Measurements on unstrained BN (phase not stated) find a static permittivity of 4 (ceramic, 298 to 373 K, at 10 MHz). According to PBE+D3(BJ), w-boron nitride (+1.5% uniaxial deformation along [0001], cell otherwise fixed) has a static permittivity of 6.9.
At the rev-vdW-DF2 level, HfSnS3Se (P3m1, trigonal) (+1.2% axial strain in the [1-100] direction) shows a volume of 23.5 Å³ per atom.
At the r2SCAN meta-GGA level, VFeF6 (P4_2/mcm, tetragonal) shows a net moment of 0.38 μB per atom.
At the PET-OMat-S (machine-learned potential) level, AlTa2IrCo8 (Cm, monoclinic) shows a volume of 12.2 Å³ per atom.
At the DFT (PBEsol) level, BaK2S2 (P-3m1, trigonal) (+1% axial strain in the [11-20] direction) shows a mean transverse strain of -0.344 %.
At the MACE-MPA-0 (machine-learned potential) level, Al4HfZrC5 (R3m, rhombohedral) ((0001) in-plane biaxial strain of +1.6%) shows a volume of 12.4 Å³ per atom.
At the DFT (PBEsol) level, TiF (P63/mmc) (at 10 GPa) (remark: doubtful: it includes the strain energy of another functional's geometry) shows an enthalpy relative to the P42/mmc structure of 72.59 meV/atom.
At the SevenNet-l3i5 (machine-learned potential) level, Co3Pt (Pm-3m, cubic) (5 GPa) shows a lowest optical phonon at the zone centre (negative if imaginary) of -36.40 cm⁻¹.
According to r2SCAN+D3(BJ)-ATM, InAl2BP4 (R3m, rhombohedral) has a theoretical band gap of 0.53 eV.
According to DFT (PBEsol), LaInGa (P-6m2) (+0.75% biaxial strain in the (10-10) plane) has a theoretical band gap of 0.00 eV.
In the lab, VC0.5 (alloy, orthorhombic, Pbcn) shows a band gap of 0 eV (a metal, no gap). At the r2SCAN meta-GGA level, CV2 (P-3m1, trigonal) shows a theoretical band gap of 0.00 eV.
According to DFT-LDA, Pd4Cu5Sn3 (P3m1, trigonal) has a volume of 14.4 Å³ per atom.
According to DFT (PBE), Sc2Ru3Ni3C2 (P-4m2, tetragonal) ((001) in-plane biaxial strain of +2%) has a strain normal to the (001) plane of -1.486 %.
At the rVV10 level, Ge2As2Te5 (P-3m1, trigonal) ((0001) in-plane biaxial strain of +2.4%) shows a theoretical band gap of 0.17 eV.
According to PBE+D3(BJ), Cu2HgSiSe4 (I-4, tetragonal) ((001) in-plane biaxial strain of -2.4%) has a theoretical band gap of 0.15 eV.
According to HSE03, Sc2InN3 (I4/mmm, tetragonal) has a theoretical band gap of 1.40 eV.